Compound, Symmetry, Case, Method, Remark, Computed bandgap energy [eV]
Mg5ZnO6, P2/m, -, HSE06@PBE, -, 5.2
orthorhombic Mg6SiSnGe, #44, +2.4% biaxial (010) strain at constant perpendicular cell length, HSEsol, "doubtful: the step to a band edge, which was taken from another method's bands, may not hold here", 0.3